Calculated properties

Formula, Space group, Theory, Result
Y2Cu2Zn, Immm, r2SCAN meta-GGA, nearest neighbours (Cu–Cu) 2.52 Å; nearest neighbours (Cu–Zn) 2.59 Å; nearest neighbours (Y–Cu) 2.90 Å
CsTl2BiI6, R3, r2SCAN+rVV10, nearest neighbours (Bi–I) 3.09 Å; nearest neighbours (Tl–I) 3.40 Å; nearest neighbours (Cs–I) 3.75 Å
CsZnScS3, Cmcm, r2SCAN+rVV10, nearest neighbours (Zn–S) 2.29 Å; nearest neighbours (Sc–S) 2.61 Å; nearest neighbours (Cs–S) 3.48 Å
VSn2, P6222, r2SCAN meta-GGA, nearest neighbours (V–Sn) 2.94 Å
CaRh2Zn2B, P4/mmm, r2SCAN meta-GGA, nearest neighbours (Rh–B) 2.06 Å; nearest neighbours (Zn–Zn) 2.48 Å; nearest neighbours (Ca–B) 2.79 Å
K2CeAcO4, P2/m, r2SCAN+U, nearest neighbours (Ce–O) 2.43 Å; nearest neighbours (Ac–O) 2.52 Å; nearest neighbours (K–O) 2.85 Å
Sc6CuAl3, P21/m, r2SCAN meta-GGA, nearest neighbours (Sc–Cu) 2.64 Å; nearest neighbours (Sc–Al) 2.86 Å
CaPuO2Br, P21/m, r2SCAN+U, nearest neighbours (Pu–O) 2.18 Å; nearest neighbours (Ca–O) 2.27 Å; nearest neighbours (Ca–Br) 3.07 Å
Y11Au4Al9, Cmmm, r2SCAN meta-GGA, nearest neighbours (Y–Au) 2.89 Å; nearest neighbours (Al–Al) 2.90 Å; nearest neighbours (Au–Al) 2.96 Å; nearest neighbours (Y–Al) 3.12 Å
VPd8, I4/mmm, r2SCAN meta-GGA, nearest neighbours (Pd–Pd) 2.68 Å; nearest neighbours (V–Pd) 2.71 Å
Y11Pt4Zn9, Cmmm, r2SCAN meta-GGA, nearest neighbours (Y–Pt) 2.83 Å; nearest neighbours (Pt–Zn) 2.88 Å; nearest neighbours (Zn–Zn) 2.94 Å; nearest neighbours (Y–Zn) 3.03 Å
BaMgZn, P21/c, r2SCAN meta-GGA, nearest neighbours (Mg–Zn) 2.82 Å; nearest neighbours (Ba–Zn) 3.41 Å
Na6CdBr6Cl2, Fm-3m, r2SCAN+rVV10, nearest neighbours (Cd–Br) 2.79 Å; nearest neighbours (Na–Cl) 2.89 Å
C12H12F6N4Si, P-1, r2SCAN+rVV10, nearest neighbours (N–H) 1.03 Å; nearest neighbours (C–H) 1.07 Å; nearest neighbours (C–N) 1.32 Å; nearest neighbours (C–C) 1.36 Å; nearest neighbours (H–F) 1.67 Å; nearest neighbours (Si–F) 1.69 Å
Y3Pd3InAl2, Amm2, r2SCAN meta-GGA, nearest neighbours (Pd–Al) 2.60 Å; nearest neighbours (Pd–In) 2.80 Å; nearest neighbours (Y–Pd) 2.89 Å
RbCuPuTe2Se, P21/m, r2SCAN+rVV10, nearest neighbours (Cu–Te) 2.61 Å; nearest neighbours (Pu–Se) 2.86 Å; nearest neighbours (Rb–Se) 3.44 Å
C18H20CuN2O4, P-1, r2SCAN+rVV10, nearest neighbours (H–O) 0.99 Å; nearest neighbours (H–C) 1.08 Å; nearest neighbours (N–C) 1.30 Å; nearest neighbours (C–O) 1.31 Å; nearest neighbours (C–C) 1.38 Å; nearest neighbours (Cu–O) 1.89 Å
Y4RhAg3, P4/mmm, r2SCAN meta-GGA, nearest neighbours (Y–Rh) 3.00 Å; nearest neighbours (Y–Ag) 3.12 Å
Rb2RuCl2F4, C2/m, r2SCAN+rVV10, nearest neighbours (Ru–F) 1.89 Å; nearest neighbours (Ru–Cl) 2.33 Å; nearest neighbours (Rb–F) 2.90 Å
Ba2Pt2In3, C2/m, r2SCAN meta-GGA, nearest neighbours (Pt–In) 2.78 Å; nearest neighbours (Ba–Pt) 3.34 Å
Mg2Au9Zn3, C222, r2SCAN meta-GGA, nearest neighbours (Au–Zn) 2.68 Å; nearest neighbours (Au–Au) 2.73 Å; nearest neighbours (Mg–Au) 2.79 Å
Mn2Pd4GaSb, R-3m, r2SCAN meta-GGA, nearest neighbours (Pd–Ga) 2.59 Å; nearest neighbours (Mn–Pd) 2.63 Å; nearest neighbours (Pd–Sb) 2.78 Å
Ag3MnSc3Se8, R-3m, r2SCAN meta-GGA, nearest neighbours (Mn–Se) 2.56 Å; nearest neighbours (Sc–Se) 2.69 Å; nearest neighbours (Ag–Se) 2.86 Å
AgHfSi2O7, C2, r2SCAN meta-GGA, nearest neighbours (Si–O) 1.61 Å; nearest neighbours (Hf–O) 2.00 Å; nearest neighbours (Ag–O) 2.21 Å
Sr2AgSn3, Cm, r2SCAN meta-GGA, nearest neighbours (Ag–Sn) 2.86 Å; nearest neighbours (Sr–Sn) 3.45 Å
CsPb2AlCl8, P-1, r2SCAN+rVV10, nearest neighbours (Al–Cl) 2.31 Å; nearest neighbours (Pb–Cl) 2.75 Å; nearest neighbours (Cs–Cl) 3.47 Å
C13H14BClN4O4, P-1, r2SCAN+rVV10, nearest neighbours (C–C) 1.38 Å; nearest neighbours (C–Cl) 1.74 Å
Rb3KPd2As2, Pm, r2SCAN+rVV10, nearest neighbours (Pd–As) 2.43 Å; nearest neighbours (Rb–As) 3.40 Å; nearest neighbours (K–As) 3.42 Å; nearest neighbours (Rb–K) 3.46 Å
CaPmCuSe3, P21/m, r2SCAN+rVV10, nearest neighbours (Cu–Se) 2.48 Å; nearest neighbours (Pm–Se) 2.86 Å; nearest neighbours (Ca–Se) 2.99 Å
NaTl2NbSe4, I-4, r2SCAN+rVV10, nearest neighbours (Nb–Se) 2.40 Å; nearest neighbours (Na–Se) 2.85 Å; nearest neighbours (Tl–Se) 3.14 Å
C30H24CoN4O8, P-1, r2SCAN+rVV10, nearest neighbours (H–O) 0.99 Å; nearest neighbours (N–H) 1.03 Å; nearest neighbours (H–C) 1.08 Å; nearest neighbours (C–O) 1.25 Å; nearest neighbours (N–C) 1.34 Å; nearest neighbours (C–C) 1.36 Å
Hg2Mo2O7, P-1, r2SCAN meta-GGA, nearest neighbours (Mo–O) 1.71 Å; nearest neighbours (Hg–O) 2.11 Å